{"compound": "Rb2RuF6", "space_group": "P-3m1, no. 164", "method": "DFT (LDA)", "volume [Å^3/atom]": 14}